r2SCAN+rVV10 gives CeHBr (space group R-3m) a magnetic moment of 0.00 μB/atom.

r2SCAN gives TiNbGe2As2 (space group P4mm) an ε″ (interband, 3 eV) of 28 and an ε″ (interband, 5 eV) of 16.

r2SCAN+rVV10 predicts that Ba2InZrS5 (space group Cmc21) has an EFG Vzz (In) of 13.8 ×10²¹ V/m², an EFG asymmetry (In) of 0.70, an In quadrupolar coupling constant CQ (absolute value) of 258 MHz, a maximum indium nuclear quadrupole resonance (NQR) frequency of 41.3 MHz, an EFG Vzz (Zr) of 5.27 ×10²¹ V/m² and an EFG asymmetry (Zr) of 0.29.

r2SCAN+rVV10 gives CsK3Te2 (space group Pmc21) an EFG Vzz (Cs) of 5.84 ×10²¹ V/m², an EFG asymmetry (Cs) of 0.08, a Cs quadrupolar coupling constant CQ (absolute value) of 0.484 MHz and a maximum cesium nuclear quadrupole resonance (NQR) frequency of 0.104 MHz.

r2SCAN predicts that Sr4Pt3Ge (space group Pmm2) has a 11 component of the elastic stiffness tensor in Voigt notation of 62.7 GPa, a 12 component of the elastic stiffness tensor in Voigt notation of 36.6 GPa, a 13 component of the elastic stiffness tensor in Voigt notation of 35.1 GPa, a 22 component of the elastic stiffness tensor in Voigt notation of 73.6 GPa, a 23 component of the elastic stiffness tensor in Voigt notation of 41.7 GPa and a 33 component of the elastic stiffness tensor in Voigt notation of 68.3 GPa.

r2SCAN+U gives monoclinic ilvaite CaFe3Si2O8(OH) an effective mass of electrons of 11.00 mₑ.

r2SCAN gives Sr2Pt7Ga12 (space group P-6) a free-carrier plasma frequency of 3.70 eV, an RMS Fermi velocity of 5.70 ×10⁵ m/s, a λ × ρ0 of 21.7 ×10⁻¹⁶ Ω m², a minimum plasma frequency of 2.28 eV, a maximum Drude plasma frequency of 5.53 eV and a ρλ product along the best axis of 10.3 ×10⁻¹⁶ Ω m².

r2SCAN predicts that Nb4CuC2S (space group P-6m2) has an ε″ (interband, 0.5 eV) of 68, an ε″ (interband, 0.75 eV) of 74, an ε″ (interband, 1 eV) of 70, an ε″ (interband, 1.25 eV) of 46, an ε″ (interband, 1.5 eV) of 28 and an ε″ (interband, 2 eV) of 17.

r2SCAN+rVV10 gives rock-salt lanthanum phosphide (space group Fm-3m) a real permittivity ε′ at 633 nm of 8.3 and an imaginary relative permittivity (2nk) at 633 nm of 8.2.

r2SCAN+rVV10 gives Cs2PtCl4 (cesium tetrachloroplatinate) (space group P4/mmm) a Cl quadrupolar coupling constant CQ (absolute value) of 39.0 MHz and a maximum chlorine nuclear quadrupole resonance (NQR) frequency of 19.6 MHz.

r2SCAN predicts that Ni3Cu4Au2 (space group C2/m) has an average Bader volume of Ni of 11.2 Å³, an average Bader volume of Cu of 10.9 Å³ and an average Bader volume of Au of 17.4 Å³.

r2SCAN shifted to the HSE06 gap predicts that double perovskite K2NaGaF6 has a n∞ of 1.41, an electronic part of the relative permittivity (εel) of 1.99, a refractive index at a wavelength of 589 nm of 1.41, an Abbe no. of 110, a direct absorption onset at α = 1 μm⁻¹ of 9.12 eV and a calculated absorption onset energy minus bandgap of 0.40 eV.